Compound & Case & Method & Remark & Result \\
\hline
reaction CCHCHCHCC* + O* → CCHCCHCC* + OH* on the Ru(10-15) surface & - & r²SCAN+rVV10//rev-vdW-DF2 & not checked against measurements & reaction energy relative to isolated adsorbed species, without coadsorbate interactions 0.85 eV \\
amorphous SiO2 with 4.1 Si-CH3 groups/nm² & reaction Ru(tmm)(CO)3 → RuC7H6O3(CH3)* (in which the surface's Si-C bond parts, with what it took from the surface in brackets; Ru(tmm)(CO)3 = tricarbonyl(trimethylenemethane)ruthenium), 1.45 nm² cell & ωB97M-V//r²SCAN+rVV10 & not checked against measurements; may include the release of crowding strain; one patch of a glass that a learned potential made; the slab may have a lower form & reaction energy from the separated reactants to the adsorbed products 0.20 eV \\
surface reaction CHC(ads) → CH(ads) + C(ads) on oxygen-covered Mo(110) (6.2 O atoms/nm²) & 1.12 nm² cell & rev-vdW-DF2 & not checked against measurements; the layer rearranges into a higher form than its reference, and a lower one may exist & reaction energy relative to isolated adsorbed species, without coadsorbate interactions -0.35 eV \\